First-principles data

hydroxyl-covered monoclinic ZrO₂(1̄11) with a bridging OH density of 4.5 × 10¹⁴ cm⁻², surface Zr atom (bonded to 6 O, and to Cl of the adsorbate; 1.6 Å below the adsorbate-free surface's top heavy atom) beside intact adsorbed SiMe3Cl, θ = 0.75 nm⁻²; r2SCAN ΔSCF on r2SCAN+rVV10 geometries (remark: its lab check passed, but had no case like this; at best metastable, as a reacted form is lower; less sure for a transition metal in a compound); E_B(Zr 3d5/2) − E_B(substrate Zr 3d5/2) -0.19 eV; ΔBE_initial(Zr 3d5/2) vs. substrate peak -0.27 eV; Zr 3d5/2 core-level shift from the substrate line (final-state part only) 0.08 eV